Computed values

When Na3 O4 Os1 [P2/c, no. 13] is calculated with DFT-r2SCAN, the ΔH_f is -1.60 eV/atom.
We ran DFT-r2SCAN on Ag4 Y3 Zn4 [Immm, no. 71] and found that its mean atomic volume is 20.2 Å^3/atom.
We ran DFT-r2SCAN on Al4 Hf1 Ni1 [Cmcm, no. 63] and found that its absorption cross section per particle volume (C_abs/V) for a small sphere immersed in water, 400 to 700 nm is 10 μm²/μm³ and its absorption cross section per particle volume (C_abs/V) for a small sphere immersed in water, 700 to 1350 nm is 3.7 μm²/μm³.
We ran DFT-r2SCAN on Cr6 V2 W1 [R3̄, no. 148] and found that its Fermi-level DOS projected onto V 3d orbitals (per eV per V atom) is 1.06, its Fermi-level DOS projected onto W 5d orbitals (per eV per W atom) is 0.52 and its Fermi-level DOS projected onto Cr 3d orbitals (per eV per Cr atom) is 0.49.
We ran DFT-r2SCAN on Pd2Pt2Cu [Immm] and found that its Pd spin moment magnitude (with SOC) is 0.00 μB, its Pt spin moment magnitude (with SOC) is 0.00 μB and its net spin magnetisation including spin-orbit coupling is 0.00 μB per formula unit.
We ran DFT-r2SCAN on NiAs-type nickel(II) telluride [P6₃/mmc, no. 194] and found that its free-carrier plasma frequency is 4.77 eV, its rms Fermi velocity ⟨v_F²⟩^(1/2) is 5.06 ×10⁵ m/s, its ρ_0λ product is 12.0 ×10⁻¹⁶ Ω m², its lowest plasma frequency ω_p is 4.67 eV, its largest intraband plasma frequency is 4.96 eV and its resistivity × MFP along the best axis is 10.9 ×10⁻¹⁶ Ω m².
We ran r2SCAN+rVV10 on As3 Ba1 Si1 [P1, no. 1] and found that its K_0 is 32 GPa.
When B4 Ca2 Ir2 Rh3 [Fmmm, no. 69] is calculated with DFT-r2SCAN, the L* (CIELAB colour) is 75, the CIELAB a* is 0.00, the b* is 4 and the metric chroma C*_ab is 4.
When Cu1 Si1 Zr1 [Pnma, no. 62] is calculated with DFT-r2SCAN, the C44 is 121 GPa, the C55 is 98.0 GPa and the C66 is 99.8 GPa.
When Ag1 O8 P3 [C2/m, no. 12] is calculated with r2SCAN with spin–orbit coupling, the energy separation of the spin-split valence bands is 0.00 meV, the valence-band spin-splitting strength α_v is 0.00 eV Å, the spin-splitting energy ΔE (CB) is 0.00 meV and the conduction-band spin-splitting coefficient α is 0.00 eV Å.
When Cu6 Ni2 Pd1 [P6̄m2, no. 187] is calculated with DFT-r2SCAN, the real part of the dielectric constant at a wavelength of 633 nm is -13 and the imaginary relative permittivity (2nk) at 633 nm is 16.
When As1 S2 Sc6 Se3 [C2/m, no. 12] is calculated with DFT-r2SCAN, the modulus of the sulfur nuclear quadrupole coupling e²Qq/h is 0.197 MHz and the max. NQR freq. (S) is 0.107 MHz.